ordered Zr0.5Ti0.5Si in P21/m, no. 11, Al substituting for Si (next to 2 Si, 3 Ti and 4 Zr), 6.25% Al
functional: DFT-LDA
density of states within about 0.4 eV of the Fermi level: 0.398 states/eV per atom

1T-TiS2 in P-3m1, under +3% of biaxial strain in the (0001) plane
functional: PBE+D3(BJ)
density of states within about 0.4 eV of the Fermi level: 0.206 states/eV per atom

ordered Hf0.25Ti0.75N in Pmmm, no. 47
functional: r2SCAN meta-GGA
density of states within about 0.4 eV of the Fermi level: 0.377 states/eV per atom

Cu1 Ni1 Ti1 in I4mm, no. 107, Pd substituting for Ni, 1 in 9
functional: DFT (PBE)
density of states within about 0.4 eV of the Fermi level: 0.478 states/eV per atom

Fe1 Ni6 Os1 in C2/m, no. 12, neutral Ni vacancy (next to 2 Fe, 8 Ni and 2 Os), 32-atom cell
functional: r2SCAN meta-GGA
density of states within about 0.4 eV of the Fermi level: 0.966 states/eV per atom
spin polarisation near the Fermi level: -26.74 %
net spin moment of the cell: 29.79 μB
largest spin moment on one atom: 3.272 μB

Ir1 Pd1 Pt2 Si4 in Pm, no. 6, Al substituting for Si (site 3 of 4), 1 in 16
functional: DFT-LDA
density of states within about 0.4 eV of the Fermi level: 0.217 states/eV per atom

cubic Laves phase ZrV2, neutral Zr vacancy, 24-atom cell
functional: AM05
density of states within about 0.4 eV of the Fermi level: 1.477 states/eV per atom

Sb1 Ti3 in Pm-3n, no. 223, Pb substituting for Sb, 1 in 8
functional: SCAN
density of states within about 0.4 eV of the Fermi level: 1.361 states/eV per atom

Si2CGe in P3m1
functional: DFT (PBEsol)
density of states within about 0.4 eV of the Fermi level: 0.257 states/eV per atom

Ag1 Al4 Ni3 in R-3m, no. 166
functional: DFT (PBEsol)
density of states within about 0.4 eV of the Fermi level: 0.441 states/eV per atom

Hf3 S1 Se2 Te3 in P3m1, no. 156, Cl substituting for Te (site 2 of 3), 16.7% Cl
functional: DFT-LDA
density of states within about 0.4 eV of the Fermi level: 0.306 states/eV per atom

palladium
functional: PW91
remark: doubtful
density of states within about 0.4 eV of the Fermi level: 1.655 states/eV per atom